Simulation summary

Formula & Symmetry & Case & Functional & Result \\
\hline
ScOI (scandium oxyiodide) & C2/m, No. 12 & biaxially strained by -3% in the (100) plane, cell otherwise fixed & HSE06+D3 & mean nearest-neighbour distance 2.378 Å; minimum distance from I to its nearest neighbors 2.871 Å; d$_{max}$ from I to its first coordination shell 4.268 Å \\
Ga$_{3}$Al$_{2}$N$_{3}$As$_{2}$ & C2, No. 5 & biaxially strained by +3% in the (001) plane, cell otherwise fixed & HSE06 hybrid DFT & mean nearest-neighbour distance 2.085 Å; minimum distance from Ga to its nearest neighbors 2.036 Å; d$_{max}$ from Ga to its first coordination shell 2.050 Å \\
ZnCo & Pmmn, No. 59 & with the lattice vectors of PdZn & DFT (PBEsol) & mean nearest-neighbour distance 2.464 Å; mean bond length between the Co site and its 12 nearest neighbours 2.683 Å \\
Na5InF8 & C2/m & on the lattice of Ag5InF8 & HSE06 hybrid DFT & mean nearest-neighbour distance 2.185 Å; mean bond length between the Na site and its 6 nearest neighbours 2.548 Å \\
Au3In & Pmmn & +2.25% biaxial strain in the (001) plane, other dimensions held & r2SCAN meta-GGA & mean nearest-neighbour distance 2.955 Å; minimum distance from In to its nearest neighbors 2.960 Å; d$_{max}$ from In to its first coordination shell 3.081 Å \\
ordered In$_{0.625}$Ga$_{0.25}$Al$_{0.125}$N & P3m1, No. 156 & applied [1$\bar{1}$00]–[11$\bar{2}$0] shear of +1.12% & HSE06 hybrid DFT & mean nearest-neighbour distance 2.018 Å; minimum distance from Ga to its nearest neighbors 1.925 Å; d$_{max}$ from Ga to its first coordination shell 2.048 Å \\
Ga$_{7}$Fe$_{5}$ & I4mm, No. 107 & with the lattice vectors of Fe$_{5}$Sn$_{7}$ & r2SCAN meta-GGA & mean nearest-neighbour distance 2.622 Å; first-shell ⟨d⟩ at the Ga site 2.886 Å \\
PtCo$_{4}$Fe & P6/mmm, No. 191 & applied [0001]–[11$\bar{2}$0] shear of +1.5% & r2SCAN meta-GGA & mean nearest-neighbour distance 2.399 Å; minimum distance from Fe to its nearest neighbors 2.525 Å; d$_{max}$ from Fe to its first coordination shell 2.643 Å \\
Ni$_{2}$Co$_{3}$Fe$_{2}$ & R3m, No. 160 & with the lattice vectors of Ru$_{2}$Co$_{3}$Ni$_{2}$ & r2SCAN meta-GGA & mean nearest-neighbour distance 2.522 Å; mean bond length between the Fe site and its 12 nearest neighbours 2.568 Å \\
ordered Pb$_{3}$Cd$_{2}$Se$_{2}$Te$_{0.5}$S$_{2.5}$ & Pm, No. 6 & -4.5% strain along the [100] axis, no transverse cell relaxation & HSE06 hybrid DFT & mean nearest-neighbour distance 2.840 Å; minimum distance from Cd to its nearest neighbors 2.619 Å; d$_{max}$ from Cd to its first coordination shell 2.969 Å \\
ordered W$_{1.5}$Mo$_{1.5}$Ni & P4mm, No. 99 & applied [001]–[110] shear of +1.5% & r2SCAN meta-GGA & mean nearest-neighbour distance 2.705 Å; minimum distance from Ni to its nearest neighbors 2.701 Å; d$_{max}$ from Ni to its first coordination shell 2.761 Å \\
bismuth-IV & - & -3% strain along the [010] axis, no transverse cell relaxation & DFT (PBEsol) & mean nearest-neighbour distance 3.276 Å; minimum distance from Bi to its nearest neighbors 3.222 Å; d$_{max}$ from Bi to its first coordination shell 3.685 Å \\